Simulation summary

Task: estimate the r2SCAN+rVV10 result for a surface O atom (bonded to Hf, and to Si of the adsorbate; accepting an H bond from O; level with the adsorbate-free surface's top heavy atom) beside the adsorbed product of the step O-H* + SiPh(OMe)3 → O-SiPh(OMe)2* + MeOH on hydroxylated monoclinic HfO2(-111), with 2.3 terminal OH and 2.3 bridging OH per nm² (coverage 0.76 per nm²) (remark: the product may have lower forms).
Answer: r(O-Hf) 2.04 Å, O–Si(ads) bond length 1.65 Å and H···A hydrogen-bond length (accepted from O) 1.97 Å